Simulation summary

We ran r2SCAN+rVV10 on the reaction [C2H3O2]* + MoCl5 → Cl* + [C2H3O2]MoCl4* at a full inhibitor layer of acetic acid (bound by AcOH + OH* → C2H3O2* + H2O; 4.1 per nm²) on model native oxide of Mo: a-MoO3, 4.1 OH nm⁻² (1.46 nm² cell) (remark: not checked against measurements; a structure isn't fully relaxed; from a constrained structure, not a true saddle; one patch of a glass that a learned potential made; the reference layer relaxed to a lower form) and found that its energy of the transition state with respect to the separated reactants is 0.03 eV and its activation energy Ea referenced to the adsorbed state is 1.10 eV.

When the reaction MoCl5 → MoCl4* + Cl* at a full inhibitor layer of butylphosphonic acid (bound by BuPO3H2 → PC4H10O3* + ½ H2; 5.4 per nm²) on Co(0001) (clean surface) (1.47 nm² cell, gas at 10 Pa) is calculated with transition-state theory on optB88-vdW//r2SCAN+rVV10 (remark: not checked against measurements; a surface atom is drawn up, over an unknown barrier; an upper limit; from a constrained structure, not a true saddle; the adsorbed precursor is ionized, so this holds only at about one per cell; the final products' energy is unknown; the true top may be higher; with estimated vibrations), the log10 of the net rate per site in s⁻¹ at 250 °C, ignoring competing reactions is -34.5, the log10 of the net rate per site in s⁻¹ at 400 °C, ignoring competing reactions is -27.0 and the log10 of the net rate per site in s⁻¹ at 550 °C, ignoring competing reactions is -22.2.